compound  symmetry  system  theory  κL ∥ a (within one 100 nm grain) [W/m·K]  lattice thermal conductivity along the b axis within a single 100 nm grain [W/m·K]  phonon thermal conductivity in the c direction inside one 100 nm grain [W/m·K]
MnFeTi₂O₆  P1, #1  at T = 600 K  r2SCAN+U  3.3  3.3  3.0